Compound & Symmetry & Theory & Theoretical E$_{g}$ [eV] \\
\hline
trigonal Cd$_{6}$Te$_{5}$Se & P31m & B1WC & 1.4 \\